DFT results

crystal; case; method; remark; result
(100) silicon with a 2×1 dimer reconstruction and every dimer atom singly H-terminated; etch step (*Si)2(*SiH)Si(OCH3) + HCl(g) → (*Si)2SiCl(OCH3) + *SiH2 (HCl breaking the Si-Si dimer bond), computational cell spanning 1.18 nm² in the surface plane; HSE06-D3(BJ)//r2SCAN+rVV10; its k-points omit Γ, so the gap may be too wide; "computed gap of the thin slab with its surface states (before the step) 2.08 eV; highest occupied level of the slab (before the step, relative to vacuum) -5.44 eV; lowest unoccupied level of the slab (before the step, relative to vacuum) -3.36 eV; computed gap of the thin slab with its surface states (at the transition state) 2.15 eV; computed gap of the thin slab with its surface states (with the products adsorbed) 2.16 eV"
OH-terminated α-cristobalite SiO₂(101) with 4.9 OH nm⁻² as single silanols; "reaction La-O-H* + ZrCl4 → La-O-ZrCl3* + HCl (next cycle's ligand exchange; following O-H* + LaCp3 → O-La(C5H5)2* + CpH and then O-La(C5H5)2* + H2O → O-La(C5H5)(OH)* + CpH and then O-La(C5H5)(OH)* + H2O → O-La(OH)2* + CpH; the grafted La is bonded to two O and two OH of the surface), calculated in a cell of 1.63 square nanometers"; HSE06-D3(BJ)//r2SCAN+rVV10; the starting surface has a lower form; "computed gap of the thin slab with its surface states (before the step) 6.73 eV; highest occupied level of the slab (before the step, relative to vacuum) -7.95 eV; lowest unoccupied level of the slab (before the step, relative to vacuum) -1.23 eV; computed gap of the thin slab with its surface states (after the step, with any gaseous product gone) 6.05 eV; highest occupied level of the slab (after the step, with any gaseous product gone, relative to vacuum) -8.52 eV; lowest unoccupied level of the slab (after the step, with any gaseous product gone, relative to vacuum) -2.47 eV"
bare Ge(111), with adatoms and rest atoms (2×2); etch step CF3I(g) → CF3 (on 1 Ge) + I (on 1 Ge) (CF3I breaking its C-I bond), computational cell spanning 1.66 nm² in the surface plane; HSE06-D3(BJ)//r2SCAN+rVV10; its k-points omit Γ, so the gap may be too wide; "computed gap of the thin slab with its surface states (before the step) 0.86 eV; highest occupied level of the slab (before the step, relative to vacuum) -4.87 eV; lowest unoccupied level of the slab (before the step, relative to vacuum) -4.01 eV; computed gap of the thin slab with its surface states (at the transition state) 0.84 eV; computed gap of the thin slab with its surface states (with the products adsorbed) 0.79 eV"
β-Si₃N₄(0001) with respective NH₂ and NH surface densities of 6.0 and 6.0 nm⁻²; "reaction N-H* + N-Mg(C5H5)* → (N)2Mg* + CpH (later ligand exchange; following N-H* + MgCp2 → N-Mg(C5H5)* + CpH; the grafted Mg is bonded to one N and two NH2 of the surface), calculated in a cell of 1.50 square nanometers"; HSE06-D3(BJ)//r2SCAN+rVV10; -; "computed gap of the thin slab with its surface states (before the step) 4.27 eV; highest occupied level of the slab (before the step, relative to vacuum) -5.45 eV; lowest unoccupied level of the slab (before the step, relative to vacuum) -1.18 eV; computed gap of the thin slab with its surface states (at the transition state) 3.70 eV; computed gap of the thin slab with its surface states (after the step, with any gaseous product gone) 3.63 eV; highest occupied level of the slab (after the step, with any gaseous product gone, relative to vacuum) -4.53 eV"